At the DFT (r2SCAN) level, the recoil ejection of SiCl(OH) from the surface of low-quartz SiO2(0001) slab, 9.7 geminal silanols per nm², after OH → Cl exchange at 0.7 per nm² (kick along the outward normal to the group SiCl(OH) as a whole, which has 2 Si-O bonds to the surface and whose Si lies 1.60 Å below the highest atom, 1.44 nm² cell at 0 K) shows a mean Bader charge of the O bonded to it (before the kick) of -1.62 e.